Calculated properties

Ir4Co (space group R-3m, rhombohedral) by PET-OMat-S (machine-learned potential) -> formation enthalpy 0.02 eV per atom
(100)-oriented CaFeNiAs2 surface (space group I-4m2, tetragonal), film thickness 7.9 Å by HSE06 hybrid DFT (remark: not the ground state) -> calculated band gap 0.00 eV
Fe13Co2Ni (space group P4/mmm, tetragonal), substitutional palladium impurity at the cobalt site (site 1 of 2), on 1 of 4 sublattice sites by r2SCAN meta-GGA -> lattice constant a 5.732 angstrom, cell length c 5.721 angstrom, ⟨d_NN⟩ (dopant site, 8-fold coordination) 2.546 angstrom, relative change in volume per atom 1.703 %
pyrochlore indium pyrosilicate by mBJ -> calculated largest eigenvalue gap in the neighborhood of the Fermi level 4.018 eV, calculated HOMO-LUMO energy gap ΔE_HL 4.018 eV
Mn2Rh9Ni (space group P4/mmm), Co substituting for Ni, 1 in 4 by r2SCAN meta-GGA (remark: doubtful) -> energy of substitution 0.43 eV
NbMoS4, substitutional aluminum impurity at the molybdenum site in a sheet, +4% in-plane biaxial strain, 16.7% Al doping by GFN1-xTB (tight binding) -> mean density of states in a window of roughly ±0.4 eV centred on E_F 0.837 states/eV per atom
SrCo2Al9 (space group P6/mmm, hexagonal), substitutional gold impurity at the cobalt site, on 1 of 4 sublattice sites by HSE06 hybrid DFT -> energy of substitution 1.39 eV
In4Ga2As5Sb (space group P1, triclinic), neutral vacant indium site (site 1 of 4), 24-site supercell, all Δμ = 0 relative to the elemental phases by DFT-LDA (remark: doubtful: it includes the strain energy of another functional's geometry) -> E_f 3.35 eV
Se5S3 (space group P1) by r2SCAN+D3(BJ) -> electron band mass 0.31 m₀
(001)-oriented barium metatitanate surface (space group P21/m, monoclinic), film thickness 6.3 Å by r2SCAN+rVV10+SOC -> electron affinity 1.08 eV; vs lab value: BaTiO3 (phase not stated): electron affinity = 3.82 eV (conduction band minimum relative to vacuum)
LaPtNi2Pd2 (space group Cmmm) by r2SCAN meta-GGA -> B_0 155 GPa
Si7GeSn6 (space group Imm2, orthorhombic) by r2SCAN meta-GGA -> lattice constant a 4.185 angstrom, lattice parameter b 4.205 angstrom, cell length c 41.74 angstrom